Computed values

- gaseous In(SH)2, name: bis(sulfanyl)indium: PBE0-D3(BJ)//ωB97X-D3(BJ) (remark: not checked against measurements) vertical ionization potential 8.05 eV, adiabatic ionization energy 7.18 eV, EA_v 2.00 eV, AEA 2.53 eV, E(neutral) − E(anion) at the anion's equilibrium geometry 2.86 eV
- gaseous GeCl2I, name: dichloroiodogermyl radical: ωB97M-V//ωB97X-D3(BJ) (remark: not checked against measurements) vertical ionization potential 9.09 eV, adiabatic ionization energy 8.16 eV, AEA 3.85 eV
- gaseous GaMe2(OPh), name: dimethyl(phenoxo)gallium: r²SCAN-D4//ωB97X-D3(BJ) (remark: not checked against measurements) vertical ionization potential 7.86 eV, adiabatic ionization energy 7.39 eV, AEA 0.59 eV, E(neutral) − E(anion) at the anion's equilibrium geometry 1.58 eV
- gaseous ScH, name: scandium monohydride: PBE0-D3(BJ)//ωB97X-D3(BJ) (remark: not checked against measurements; a ground state's spin is unsure; not a one-electron transition, so may not be a spectrum's first strong band) vertical ionization potential 6.22 eV
- gaseous SrH2, name: strontium dihydride: B2GP-PLYP-D3(BJ)//ωB97X-D3(BJ) (remark: not checked against measurements) vertical ionization potential 7.53 eV, adiabatic ionization energy (AIE) including structural rearrangement of the cation 5.13 eV, EA_v 0.57 eV, AEA 0.67 eV, E(neutral) − E(anion) at the anion's equilibrium geometry 0.75 eV
- gaseous SF4Cl, name: chlorotetrafluorosulfur: r²SCAN-D4//ωB97X-D3(BJ) (remark: not checked against measurements) vertical ionization potential 10.87 eV, EA_v 2.81 eV, E(neutral) − E(anion) at the anion's equilibrium geometry 4.74 eV
- gaseous Al(OH), name: hydroxoaluminium: ωB97M-V//ωB97X-D3(BJ) (remark: not checked against measurements) vertical ionization potential 9.16 eV, adiabatic ionization energy 9.06 eV
- gaseous MoCl4(OMe), name: tetrachloro(methoxo)molybdenum: PBE0-D3(BJ)//ωB97X-D3(BJ) (remark: not checked against measurements) vertical ionization potential 8.86 eV, adiabatic ionization energy 8.53 eV, EA_v 3.07 eV, AEA 3.55 eV, E(neutral) − E(anion) at the anion's equilibrium geometry 3.85 eV
- gaseous OsH, name: osmium monohydride: ωB97M-V//ωB97X-D3(BJ) (remark: not checked against measurements) vertical ionization potential 8.34 eV, adiabatic ionization energy 8.34 eV, EA_v 0.74 eV
- gaseous BO2, name: boron dioxide: r²SCAN-D4//ωB97X-D3(BJ) (remark: not checked against measurements) vertical ionization potential 12.90 eV, adiabatic ionization energy 12.88 eV, EA_v 4.13 eV, E(neutral) − E(anion) at the anion's equilibrium geometry 4.13 eV
- gaseous SiMe3(OAc), name: (acetato)trimethylsilane: r²SCAN-D4//ωB97X-D3(BJ) (remark: not checked against measurements) vertical ionization potential 9.44 eV, adiabatic ionization energy 8.71 eV
- gaseous CF2CFCF2, name: pentafluoroallyl radical: PBE0-D3(BJ)//ωB97X-D3(BJ) (remark: not checked against measurements) vertical ionization potential 8.18 eV, EA_v 0.07 eV, E(neutral) − E(anion) at the anion's equilibrium geometry 2.25 eV
- gaseous Ga(CH2SiMe3)Cl2, name: dichloro(trimethylsilylmethyl)gallium: B2GP-PLYP-D3(BJ)//ωB97X-D3(BJ) vertical ionization potential 10.13 eV
- gaseous RhCp(C2H4)(CO), name: carbonyl(cyclopentadienyl)(ethylene)rhodium: r²SCAN-D4//ωB97X-D3(BJ) (remark: not checked against measurements) vertical ionization potential 7.45 eV, adiabatic ionization energy 7.15 eV, AEA 0.32 eV, E(neutral) − E(anion) at the anion's equilibrium geometry 0.90 eV
- gaseous Ru(CO)(NH3), name: ammine(carbonyl)ruthenium: PBE0-D3(BJ)//ωB97X-D3(BJ) (remark: not checked against measurements) vertical ionization potential 6.72 eV, EA_v 0.64 eV, AEA 0.73 eV, E(neutral) − E(anion) at the anion's equilibrium geometry 0.74 eV
- gaseous NbH5, name: niobium pentahydride: CCSD(T)//ωB97X-D3(BJ) (remark: not checked against measurements) vertical ionization potential 11.13 eV, adiabatic ionization energy (AIE) including structural rearrangement of the cation 7.83 eV, EA_v 1.44 eV, AEA 1.72 eV, E(neutral) − E(anion) at the anion's equilibrium geometry 1.86 eV
- gaseous CFClBr2, name: dibromochlorofluoromethane: PBE0-D3(BJ)//ωB97X-D3(BJ) vertical ionization potential 10.44 eV
- gaseous [AlF3]2, name: aluminium trifluoride dimer: B2GP-PLYP-D3(BJ)//ωB97X-D3(BJ) vertical ionization potential 14.92 eV, adiabatic ionization energy 13.85 eV
- gaseous IrOBr3, name: tribromooxoiridium: PBE0-D3(BJ)//ωB97X-D3(BJ) (remark: not checked against measurements) vertical ionization potential 9.44 eV, adiabatic ionization energy 9.37 eV, EA_v 2.86 eV, AEA 3.47 eV, E(neutral) − E(anion) at the anion's equilibrium geometry 4.20 eV
- gaseous MoFCl2, name: dichlorofluoromolybdenum: ωB97M-V//ωB97X-D3(BJ) (remark: not checked against measurements) vertical ionization potential 9.48 eV, adiabatic ionization energy 9.18 eV, EA_v 1.44 eV, AEA 2.14 eV, E(neutral) − E(anion) at the anion's equilibrium geometry 2.91 eV
- gaseous GeMeCl, name: chloro(methyl)germanium: CCSD(T)//ωB97X-D3(BJ) (remark: not checked against measurements) vertical ionization potential 9.22 eV, adiabatic ionization energy 8.86 eV, EA_v 0.84 eV, AEA 1.01 eV, E(neutral) − E(anion) at the anion's equilibrium geometry 1.17 eV
- gaseous Hf(NH2)(NMe2)3, name: amidotris(dimethylamido)hafnium: r²SCAN-D4//ωB97X-D3(BJ) (remark: not checked against measurements) vertical ionization potential 7.01 eV, adiabatic ionization energy 6.62 eV
- gaseous As(CF3), name: (trifluoromethyl)arsenic: PBE0-D3(BJ)//ωB97X-D3(BJ) (remark: not checked against measurements) vertical ionization potential 10.02 eV, adiabatic ionization energy (AIE) including structural rearrangement of the cation 8.63 eV, EA_v 1.58 eV, AEA 1.69 eV, E(neutral) − E(anion) at the anion's equilibrium geometry 1.80 eV
- gaseous TiCl3(NHMe), name: trichloro(methylamido)titanium: B2GP-PLYP-D3(BJ)//ωB97X-D3(BJ) (remark: not checked against measurements) vertical ionization potential 9.86 eV, EA_v 1.39 eV, AEA 1.93 eV, E(neutral) − E(anion) at the anion's equilibrium geometry 2.28 eV